DFT results

* BaCr2VO6 (space group C2/m): r2SCAN+U shear modulus 38 GPa, Young's modulus 104 GPa